1. CH3OH* → CH3O* + H* on Ru(10-15) precovered with 0.6 cymene nm⁻², 1.69 nm² cell, cymene: p-cymene: RPBE//rev-vdW-DF2 (remark: the search may have missed a lower arrangement of the layer; the clean surface's cell may differ in width) difference in gas-referenced transition-state energy between the covered and clean surfaces (covered − clean) 0.30 eV
2. the reaction Mo(PhEt)2* → Mo(PhEt)* + PhEt* on Mo(321) precovered with 9.0 NH per nm², 1.67 nm² cell, PhEt: ethylbenzene: RPBE//rev-vdW-DF2 (remark: the saddle has no imaginary mode on a rigid slab; the layer rearranges into a higher form than its reference, and a lower one may exist; the search may have missed a lower arrangement of the layer; getting through the layer probably has a higher barrier; it binds differently on the clean surface) difference in gas-referenced transition-state energy between the covered and clean surfaces (covered − clean) 5.41 eV
3. H2* → 2 H* on hfac-precovered Ir(211) (2.2 hfac nm⁻²), 1.82 nm² cell, hfac: hexafluoroacetylacetonate: rev-vdW-DF2 (remark: this method missed its lab check on clean surfaces' barriers; the saddle is mainly another motion than the bond's breaking; the clean surface's value is doubtful; the clean surface's cell may differ in width) difference in gas-referenced transition-state energy between the covered and clean surfaces (covered − clean) -0.28 eV
4. decomposition of surface-bound RhF6 to surface-bound RhF5 and F on Rh(111) with 7.9 coadsorbed CO per nm², 1.01 nm² cell: rev-vdW-DF2 (remark: this method missed its lab check on clean surfaces' barriers; it binds differently on the clean surface) difference in gas-referenced transition-state energy between the covered and clean surfaces (covered − clean) 1.43 eV
5. dissociation of adsorbed AlH(CH3)2 into adsorbed Al(CH3)2 and H on the Cl-covered, Al-terminated Al3Ta(110) surface (8.6 Cl nm⁻²), 1.4 nm² cell: r²SCAN+rVV10//rev-vdW-DF2 (remark: the same calculation in rev-vdW-DF2 missed its lab check on clean surfaces' barriers; the layer has a lower arrangement that the search missed; the surface itself rearranges; counts from the reactant's rearranged layer; may include a further rebuilding of the surface; the barrier may be too low, as DFT didn't follow the whole path; it binds differently on the clean surface) difference in gas-referenced transition-state energy between the covered and clean surfaces (covered − clean) 0.09 eV
6. reaction Pt(CH3)3(Cp)* → Pt(CH3)3* + (Cp)* on Si-terminated PtSi(011) (axes b < a < c) precovered with 5.7 Cl per nm², 1.58 nm² cell: r²SCAN+rVV10//rev-vdW-DF2 (remark: the same calculation in rev-vdW-DF2 missed its lab check on clean surfaces' barriers; the surface itself rearranges; the layer rearranges into a higher form than its reference, and a lower one may exist; the clean surface's value is doubtful; DFT didn't follow the whole path; it binds differently on the clean surface) difference in gas-referenced transition-state energy between the covered and clean surfaces (covered − clean) 0.96 eV
7. surface reaction Al(CH3)3* → Al(CH3)2* + CH3* on NiAl(110) (Al/Ni termination) precovered with 1.2 iPr-dad/nm², 1.64 nm² cell, iPr-dad: 1,4-diisopropyl-1,4-diazabutadiene: r²SCAN+rVV10//rev-vdW-DF2 (remark: the same calculation in rev-vdW-DF2 missed its lab check on clean surfaces' barriers; the clean surface's cell may differ in width) difference in gas-referenced transition-state energy between the covered and clean surfaces (covered − clean) -0.05 eV
8. reaction Ru(Me-amd)2(CO)2* → Ru(CH3NC(CH3)NCH2)(Me-amd)(CO)2* + H* on Al-terminated RuAl(100) precovered with 1.9 CH3CH(CH2)CH3 per nm², 1.61 nm² cell, Me-amd: N,N'-dimethylacetamidinate: r²SCAN+rVV10//rev-vdW-DF2 (remark: the same calculation in rev-vdW-DF2 missed its lab check on clean surfaces' barriers; it binds differently on the clean surface) difference in gas-referenced transition-state energy between the covered and clean surfaces (covered − clean) -0.82 eV
9. reaction ScBr3* + Al* → ScBr2* + AlBr* on Al/Sc-terminated Al3Sc(111) precovered with 16.4 Al per nm², 1.16 nm² cell: RPBE//rev-vdW-DF2 (remark: the surface itself rearranges; the layer rearranges into a lower form than its reference) difference in gas-referenced transition-state energy between the covered and clean surfaces (covered − clean) 0.36 eV
10. SiH2I2(ads) → SiH2I(ads) + I(ads) on Si-terminated tetragonal MoSi2(112), C6H6-precovered at 1.8 nm⁻², 1.65 nm² cell: r²SCAN+rVV10//rev-vdW-DF2 (remark: the same calculation in rev-vdW-DF2 missed its lab check on clean surfaces' barriers; the clean surface's cell may differ in width) difference in gas-referenced transition-state energy between the covered and clean surfaces (covered − clean) 0.15 eV
11. reaction Ni(CH2CHCH2)(Cp)* → Ni(Cp)* + CH2CHCH2* on Si-terminated NiSi2(111) precovered with 15.6 Ni per nm², 1.15 nm² cell: optB88-vdW//rev-vdW-DF2 (remark: the same calculation in rev-vdW-DF2 missed its lab check on clean surfaces' barriers; DFT didn't follow the whole path; it binds differently on the clean surface) difference in gas-referenced transition-state energy between the covered and clean surfaces (covered − clean) -0.10 eV
12. the reaction Co(acac)3* → Co(CH3C(O)CHC(CH2)O)(acac)2* + H* on Si-terminated CoSi2(111) precovered with 6.1 H per nm², 1.49 nm² cell, acac: acetylacetonate: RPBE//rev-vdW-DF2 (remark: it binds differently on the clean surface) difference in gas-referenced transition-state energy between the covered and clean surfaces (covered − clean) 0.15 eV